Calculated properties

rhombohedral Zn15Co2La2 (space group R-3m)
functional: r²SCAN
mean atomic volume: 15.9 Å³/atom

cubic Cr4GaNaS8 (space group F-43m)
functional: r²SCAN
mean atomic volume: 18.9 Å³/atom

monoclinic IrSbSe (space group P21/c)
functional: r²SCAN
mean atomic volume: 20.9 Å³/atom

triclinic InRuLa3 (space group P-1)
functional: r²SCAN
mean atomic volume: 29.4 Å³/atom

monoclinic AgCuK4Sb2 (space group C2/m)
functional: r2SCAN+rVV10
mean atomic volume: 32.5 Å³/atom

cubic Ge3N4 (space group I-43d)
functional: r²SCAN
mean atomic volume: 11.3 Å³/atom

tetragonal Ga2PdIrBa (space group P4/nmm)
functional: r²SCAN
mean atomic volume: 20.6 Å³/atom

orthorhombic MoMgKF6 (space group Imma)
functional: r2SCAN+U
mean atomic volume: 16.2 Å³/atom